First-principles data

GaAlZnSiAs4 (space group I-4, tetragonal)
functional: DFT (r2SCAN)
volume: 22.1 Å³ per atom

PdTa5 (space group Cmmm, orthorhombic)
functional: r²SCAN-L
calculated bandgap: 0.00 eV

UOS (space group P4/nmm, tetragonal), Br at the S position, 1-in-8 replacement
functional: hybrid DFT (HSE06)
remark: doubtful: it includes the strain energy of another functional's geometry
substitution energy E_sub: 0.57 eV

La3NTeSe (space group P21/m), (110) surface, 7.6 Å film
functional: DFT (PBEsol)
work function φ: 2.67 eV

Ca2IrGaO6 (space group C2/m)
functional: DFT (r2SCAN)
volume: 11.4 Å³ per atom

CrMo (space group Fd-3m, cubic), (311) face, 7.2 Å thick layer
functional: DFT (PBEsol)
E_surf: 3.63 J/m²

Pb4O2SBr2 (space group C2/m, monoclinic), (010) face, 8.1 Å thick layer
functional: DFT (LDA)
CBM depth below vacuum: 3.24 eV

Sc3Mn2IrSnGe2 (space group Amm2)
functional: TPSS
total magnetic moment per atom: 0.75 μ_B/atom

Mo3Mg2O8 (space group P63mc, hexagonal), Cu at the Mg position (6-fold site), 1-in-4 replacement
functional: hybrid DFT (HSE06)
remark: doubtful: it includes the strain energy of another functional's geometry
substitution energy E_sub: 5.65 eV

Hg3CdS2TeSe (space group Imm2, orthorhombic)
functional: PET-OMAD-S (machine-learned potential)
E_f: -0.25 eV/atom

Al2ZnW (space group I-4m2, tetragonal), (100) face, 7.4 Å thick layer
functional: hybrid DFT (HSE06)
DOS near EF (about ±0.2 eV): 0.230 states/eV per atom

Sn2NiAuPd (space group P3m1, trigonal), (11-20) face, 8.7 Å thick layer
functional: hybrid DFT (HSE06)
DOS near EF (about ±0.2 eV): 0.337 states/eV per atom